{"formula": "Si(001)-(2×1), bare except at the reaction site", "case": "reaction Ge2H5* → GeH2* + GeH3* (decomposition of an adsorbed fragment; the group's GeH3 moves to a surface Si atom that is bonded to its site, and its Ge atom bonds to a surface Si atom that is bonded to its site) at neighbouring atoms of two dimers in one row (Si-Ge2H5 and Si-H), 2.36 nm² cell", "xc": "r²SCAN+rVV10", "distance between Ge and Si at the transition state, the shorter of two bonds the reaction forms [Å]": 2.77, "TS bond distance Ge-Si, longer of the two bonds formed in the reaction [Å]": 2.86, "TS bond length of the Ge–Ge bond that is cleaved [Å]": 2.62, "lower bound on the TS imaginary frequency [cm⁻¹]": 79}